Computed values

Si(110) topped by SiO2 and then HfO2, Si dangling bond (backed by three Si, a centre of the Pb family) near the interface, 0.6 Å deep in Si, interface 4, bottom Si(110)/SiO2 interface by r2SCAN meta-GGA (remark: one site in one model; one charge is only metastable; the same calculation in HSE06 failed its lab check) → (+1/0) charge transition level above the Si VBM -0.20 eV
SiO2/Si(111) interface with a nearby oxygen vacancy, layer: amorphous SiO2, distance from interface 2: 2.2 Å, bonded atoms: 2 Si by r2SCAN meta-GGA (remark: one site in one model; one charge is only metastable; the carrier is trapped on other atoms nearby; its rebonding leaves an atom further out short of a bond; the same calculation in HSE06 missed its lab check) → (+2/+1) charge transition level above the Si VBM -0.08 eV, (+1/0) charge transition level above the Si VBM -0.97 eV